Computed values

LAK on r²SCAN geometries gives an O atom (bonded to 1 In and 2 Ga; 2.70 Å from the defect) at interstitial H (charge -1; as a hydroxyl; nearest metals Ga at 2.5 Å, In at 2.6 Å, Ga at 2.7 Å, Ga at 3.0 Å and Ga at 3.1 Å) in amorphous In-Ga-O with In:Ga = 1:5 (remark: such values missed their lab check; a learned potential made the glass; metals trap two of the electrons, and in HSE06 such forms are almost never as stable as charge +1) an electric quadrupole coupling constant C_Q of the O-17 nucleus of 4.31 MHz. r²SCAN+rVV10 predicts that a 3-atom Pt cluster on TiN(111) terminated by a complete NH layer at the positions of the next N layer (no reaction with the surface) (remark: this method missed its lab check; rests on an intact structure that is metastable against reacting with the surface; an idealized termination) has an energy of the heaped or upright form less the flat-lying form of -0.93 eV. LAK + Boltzmann transport with a constant mean free path gives thiospinel CuZr2S4 (r2SCAN-optimized geometry) (remark: the same calculation in r2SCAN missed its lab check) an ordinary low-field Hall coefficient RH at 295 K (negative for electrons) of -8.20 ×10⁻¹⁰ m³/C. hybrid DFT (HSE06) gives the vacancy–nitrogen complex (V_As–N_As) in GaAs (gallium arsenide) (charge 0, spin 1/2, about C1 symmetry, nucleus: Ga with 3 As at 2.49 to 2.60 Å and 1 Ga at 2.90 Å, 4.12 Å from the atom with the most spin) (remark: this charge is never the stable one; the isotropic part lacks core polarization) a ⁶⁹Ga isotropic hyperfine coupling of 304 MHz and a Ga-69 dipolar hyperfine constant A_dip (A∥ = A_iso + 2A_dip) of 7.34 MHz. HSE06 ΔSCF on r²SCAN geometries predicts that the O atom (of those within 4 Å) whose 1s level changes most at an O vacancy (charge +2) in amorphous In-Zn-O with In:Zn = 2:1 (remark: not checked against measurements; a learned potential made the glass; without the cell's charged background, about 0.2 eV higher per unit of positive charge; some sites include a lasting rearrangement of the glass) has an average O 1s chemical shift from the mean oxygen binding energy in the defect-free film (8 sites) of 0.42 eV, an O 1s BE shift vs. the defect-free film's O mean (lowest of 8 sites) of 0.04 eV, a highest O 1s core-level shift among 8 sites, relative to the mean O 1s binding energy of the defect-free film of 1.12 eV, an O 1s XPS binding energy shift from the oxygen average of the defect-free film, mean of the 3 sites coordinated to 3 In and 1 Zn of 0.32 eV and an avg. ΔBE(O 1s) (3 sites bonded to 4 In, vs. mean O BE of the defect-free film) of 0.67 eV. HSE06 ΔSCF on r²SCAN geometries gives a Ga atom (with a share of the trapped electrons; neighbours O at 1.87, 1.87 and 1.88 Å; nearest metal Ga at 2.36 Å; 4.85 Å from the defect) at an O vacancy holding one H (charge -1; as H on metal; the missing O was bonded to 3 Ga; nearest metals Ga at 1.6 Å, Ga at 1.9 Å, Ga at 2.4 Å, Ga at 3.2 Å and Ga at 3.5 Å) in a-Ga2O3 (remark: not checked against measurements; a learned potential made the glass; metals trap two of the electrons, and in HSE06 such forms are almost never as stable as charge +1; without the cell's charged background, about 0.2 eV higher per unit of positive charge) a Ga 2p BE shift vs. mean Ga BE of the defect-free film of -0.68 eV. DFT (r2SCAN) predicts that iridium at the hafnium position in monoclinic hafnia (spin state with total moment 1 μB for defect charge 0 and 0 μB for defect charge -1) (remark: the host also self-traps holes; such values missed their lab check) has a spectral width of the emission at T = 0 K (h⁺ capture, initial q = -1) of 0.47 eV. HSE06 on r²SCAN+rVV10 geometries gives polar orthorhombic Hf0.5Zr0.5O2 (space group 29) with cation-site Ba at 3.12% and compensating O vacancies on 1.56% of the O sublattice ((001) film, +3% biaxial strain, one Zr16Hf15BaO63 SQS) (remark: not checked against measurements) a theoretical E_gap (counting any defect levels) of 5.1 eV. r²SCAN+rVV10 with PBEsol's Born charges and ε∞ predicts that the layered Ruddlesden-Popper perovskite Ca3Hf2O7 ((001) film at -2% biaxial strain, space group Cmc21, the ideal Ruddlesden-Popper cell's axes a ≤ b, single domain at 0 K and fixed strain) (remark: not checked against measurements) has an out-of-plane εr between E = −1 and +1 MV/cm of 22.0, a change in out-of-plane polarization from 0 to 1 MV/cm of 1.86 μC cm⁻² and a stored energy density U (E = 1 MV/cm, out of plane) of 0.93 J/cm³. r²SCAN on HSE06 geometries predicts that Zn on Si's site next to interstitial C in diamond cubic Si (Fd-3m) (charge -1, spin 1/2, about C2v symmetry, nucleus: Si with 4 Si at 2.34 to 2.36 Å, 5.2 Å from the atom with the most spin, mean of 4 alike) (remark: a lower, rearranged state exists; the isotropic part lacks core polarization) has a ²⁹Si a_iso of -17.5 MHz and an A_dip(²⁹Si) (A∥ = A_iso + 2A_dip) of -1.37 MHz. B2GP-PLYP-D3(BJ)//ωB97X-D3(BJ) predicts that the gas-phase dissociation PtBr(CO)2 → PtBr(CO) + CO (remark: not checked against measurements) has a bond dissociation energy at 0 K of 1.15 eV. r²SCAN on HSE06 geometries predicts that iron at the silicon position in sinoite (disilicon dinitride oxide) (charge 0, spin 2, about C1 symmetry, nucleus: Si with 1 O at 1.62 Å and 3 N at 1.70 to 1.73 Å, 3.11 Å from the atom with the most spin) has a Voronoi atomic spin population ρ of 0.018 electrons. transition-state theory on optB88-vdW//r²SCAN+rVV10 predicts that (benzene)(1,3-cyclohexadiene)ruthenium adsorbed on bare (0001) face of ruthenium (1.01 nm² surface unit cell, gas-phase pressure of 10 Pa) (remark: not checked against measurements; crowded by its periodic images; the adsorbed molecule has a nearly broken bond) has a base-10 logarithm of the equilibrium fractional coverage of the intact adsorbate at 250 °C, without reactions of 0.0. B2GP-PLYP-D3(BJ)//ωB97X-D3(BJ) gives the gas-phase ion-pair formation e⁻ + Ir(acac)(cod) → Ir(cod)⁺ + acac⁻ + e⁻ (acac: acetylacetonato, cod: 1,5-cyclooctadiene) (remark: not checked against measurements) a thermochemical threshold at 0 K of 8.31 eV. r²SCAN+rVV10 predicts that Na adatom on freestanding pristine 1H-MoS2 monolayer, biaxially stretched by 4% (activated state for permeation through the membrane) has an absolute out-of-plane displacement from the sheet mid-plane of 0.00 Å, a Bader effective charge of Na, positive for electron loss of 0.80 e, a m_Hirshfeld(Na) of 0.01 μ_B, a total spin magnetic moment of 1 μ_B, a minimum Na–Mo separation of 2.41 Å and a minimum Na–S separation of 2.44 Å. r²SCAN ΔSCF on r²SCAN+rVV10 geometries predicts that an N atom (in C6H6N; bonded to H and C, and to In of the surface) of the adsorbed product of the step OH* + aniline → NHPh* + H2O on bixbyite-phase In2O3(111) after hydroxylation, with 3.4 OH/nm² in bridging positions (adsorbed at an areal density of 0.56/nm²) (remark: not checked against measurements; the product may have lower forms) has a N 1s photoemission binding-energy shift ΔEb from the N site bonded to 2 H and C in an isolated aniline molecule of -3.42 eV, an initial-state part of the N 1s shift (relative to N bonded to 2 H and C in gaseous aniline) of -1.25 eV and a final-state (screening) part of the N 1s shift (relative to N bonded to 2 H and C in gaseous aniline) of -2.17 eV.